Simulation summary

## low-density a-InGaZnO$_{4}$ model with ρ = 5.24 g·cm⁻³, O atom (bonded to 2 In, 1 Ga and 1 Zn; 2.87 Å from the defect) at an O vacancy holding two H (charge +2; as one H on metal and a hydroxyl; the missing O was bonded to 2 Ga and 1 Zn; nearest metals Ga at 1.9 Å, Ga at 1.9 Å, Zn at 2.6 Å, In at 3.6 Å and Ga at 3.8 Å)
r2SCAN results
remark: such values missed their lab check; a learned potential made the glass
quadrupole coupling C_Q of ¹⁷O: -2.33 MHz
field-gradient asymmetry η: 0.61